Calculated properties

HSE06 predicts that Ba8Pd4Te3S in C2/m, monoclinic has a volume of 39 Å³ per atom.
HSE06 gives LiCuAg2Cl4 in I-42m a volume of 24 Å³ per atom.
r2SCAN gives MgInBi in Pnma, orthorhombic a volume of 29 Å³ per atom.
HSEsol predicts that Pd4Cu3Sn2 in C2/m, monoclinic has a volume of 15 Å³ per atom.
LDA gives tantalum dihydride in Fm-3m, cubic a volume of 7 Å³ per atom.
PBEsol gives MoRu6 in C2/m a volume of 14 Å³ per atom.
r2SCAN predicts that CuBSSe in I2_12_12_1, orthorhombic has a volume of 15 Å³ per atom.
PET-OMat-S (machine-learned potential) gives HoFe3C2 in P6/mmm, hexagonal a volume of 10 Å³ per atom.
HSE06 predicts that Sc4SbS4 in C2/m has a volume of 22 Å³ per atom.
PBEsol predicts that Ag2MnSiS4 in I-42m, tetragonal has a volume of 21 Å³ per atom.
r2SCAN-L gives W2SiC in Pmm2, orthorhombic (remark: doubtful: it relaxed to a cell whose proportions differ from the given one's by over 8%) a volume of 13 Å³ per atom.
PET-OMat-S (machine-learned potential) predicts that Pd3Pt3CoAl2 in Cm, monoclinic has a volume of 15 Å³ per atom.
PET-MAD-S 1.6 (machine-learned potential) predicts that Cu4Zn4Al in I4/mmm, tetragonal has a volume of 13 Å³ per atom.
r2SCAN gives RbGaP in C2/m a volume of 26 Å³ per atom.
GAM gives Ba4CuAgAu2O8 in I4/mmm a volume of 19 Å³ per atom.
PET-MAD-S 1.6 (machine-learned potential) predicts that InGa4NAs4 in R3m has a volume of 21 Å³ per atom.